Ti2AuC (No. 166) by HSE => ΔHf -0.7 eV per atom